Formula; Symmetry; Theory; Result
RhAl2Li3O6; C2/m; DFT (r2SCAN); "nearest neighbours (Al–O) 1.92 Å; nearest neighbours (Li–O) 2.04 Å; nearest neighbours (Rh–O) 2.05 Å"
AlIn2Ag4; Cm; DFT (r2SCAN); "nearest neighbours (Ag–Al) 2.71 Å; nearest neighbours (Ag–Ag) 2.89 Å; nearest neighbours (Ag–In) 2.95 Å"
AuBaSbTe3; P21/m; r2SCAN+rVV10; "nearest neighbours (Au–Au) 2.88 Å; nearest neighbours (Au–Te) 2.88 Å; nearest neighbours (Sb–Te) 3.00 Å; nearest neighbours (Ba–Te) 3.47 Å"
NpIn2Br4Cl2; C2/m; r2SCAN+rVV10; "nearest neighbours (Np–Cl) 2.57 Å; nearest neighbours (Np–Br) 2.77 Å; nearest neighbours (In–Cl) 3.16 Å"
InMgGd; P-62m; DFT (r2SCAN); "nearest neighbours (Mg–In) 2.94 Å; nearest neighbours (Gd–In) 3.25 Å"
CuNa2P4O12; C2/c; DFT (r2SCAN); "nearest neighbours (P–O) 1.48 Å; nearest neighbours (Cu–O) 1.94 Å; nearest neighbours (Na–O) 2.27 Å"
AuAgH2F8; C2/m; r2SCAN+rVV10; "nearest neighbours (H–F) 0.95 Å; nearest neighbours (Au–F) 1.91 Å; nearest neighbours (Ag–F) 2.38 Å"
Zr2N2Te; P-3m1; DFT (r2SCAN); "nearest neighbours (Zr–N) 2.16 Å; nearest neighbours (Zr–Te) 3.11 Å"
BiSnAu2Ba; P21/m; r2SCAN+rVV10; "nearest neighbours (Au–Sn) 2.67 Å; nearest neighbours (Au–Bi) 2.98 Å; nearest neighbours (Ba–Au) 3.49 Å"
Pt3SrSi2; P6/mmm; DFT (r2SCAN); "nearest neighbours (Pt–Si) 2.49 Å; nearest neighbours (Sr–Si) 3.30 Å"
Ba2(ClO2)4·7H2O; C2/c; r2SCAN+rVV10; "nearest neighbours (H–O) 0.97 Å; nearest neighbours (Cl–O) 1.57 Å; nearest neighbours (Ba–O) 2.75 Å"
Y3Se2S2; C2/m; r2SCAN+rVV10; "nearest neighbours (Y–S) 2.68 Å; nearest neighbours (Y–Se) 2.86 Å"
CsScCl2F2; P4/mmm; r2SCAN+rVV10; "nearest neighbours (Sc–F) 2.03 Å; nearest neighbours (Sc–Cl) 2.48 Å; nearest neighbours (Cs–Cl) 3.44 Å"
Nb2O5; P212121; DFT (r2SCAN); nearest neighbours (Nb–O) 1.79 Å
AlAu11Ca; C2/m; DFT (r2SCAN); "nearest neighbours (Au–Al) 2.59 Å; nearest neighbours (Au–Au) 2.75 Å; nearest neighbours (Ca–Au) 3.24 Å"
InCu2S3; Fdd2; DFT (r2SCAN); "nearest neighbours (Cu–S) 2.27 Å; nearest neighbours (In–S) 2.46 Å"